Compound; Symmetry; Functional; Shear elastic modulus [GPa]; E-modulus [GPa]
PtSeS; P3m1; r2SCAN+rVV10; 34; 82
intermetallic RhPb₂; I4/mcm; r2SCAN meta-GGA; 34; 90
tetragonal barium tungstate; -; r2SCAN+rVV10; 27; 71
melanothallite (Cu₂OCl₂); -; r2SCAN+rVV10; 16; 42